compound & symmetry & system & theory & remark & result \\
\hline
NiGeSi2P4 & I-4, tetragonal & - & HSE06 & - & volume 17.7 Å³ per atom \\
K3Sc7Zr3Se15 & Cm, monoclinic & - & PBEsol & - & energy of formation -1.59 eV per atom \\
Sc5Hf5C2N8 & Cmmm, orthorhombic & - & r2SCAN & - & volume 11.7 Å³ per atom \\
ZrCl2(100) surface & P-1, triclinic & - & r2SCAN & on (100), next to Zr & energy of H2's fragments side by side in r2SCAN -0.17 eV \\
YWN3 & R3c & - & r2SCAN & - & net moment 0.00 μB per atom \\
Li2BaSr2Sc2O5Te2 & I4/mmm, tetragonal & - & r2SCAN & - & volume 18.1 Å³ per atom \\
CaAuAs & P6_3/mmc, hexagonal & - & r2SCAN & - & density 7.72 g/cm³; energy above competing phases -122 meV/atom; cohesive energy 3.78 eV/atom; states at Fermi level 0.03 per eV per atom \\
KSm3Cu8Si8 & P4/mmm, tetragonal & - & r2SCAN & - & energy of formation -0.46 eV per atom \\
AgMgPS4 & I-4, tetragonal & - & r2SCAN+rVV10 & - & density 3.29 g/cm³; energy above competing phases 39 meV/atom; cohesive energy 3.63 eV/atom \\
YTa3O9 & P21/m & - & r2SCANh & - & calculated least direct gap 4.92 eV; calculated band gap with spin-orbit coupling 4.71 eV; density 8.05 g/cm³; energy above competing phases 2 meV/atom \\
Ru3Zn & P2_1/m, monoclinic & - & r2SCAN & - & volume 13.6 Å³ per atom \\
CaCoGe & P4/nmm & no spin & r2SCAN & - & energy of formation -0.40 eV per atom \\
Zn4Ge5P6Te & F-43m, cubic & - & HSE06 & - & calculated band gap 0.57 eV \\
PbCu16Be7Ge7SiTe32 & P1, triclinic & - & HSEsol & - & energy above competing phases 24 meV/atom \\
MgSnS2 & Cmc2_1, orthorhombic & - & HSE06+D3 & - & calculated least direct gap 2.21 eV; density 3.69 g/cm³ \\
ordered Hg0.5Zn0.5Se(110) surface & I-42d, tetragonal & - & r2SCAN+rVV10 & - & ionization potential 5.75 eV \\